Simulation summary

Q: What does r2SCAN meta-GGA give for K2SnAs2S6 (space group P-3, #147)?
A: The optical dielectric constant calculated with r2SCAN is 5.64.

Task: estimate the r2SCAN meta-GGA result for TlCuP2S6 (space group R3, #146).
Answer: optical dielectric constant calculated with r2SCAN 8.02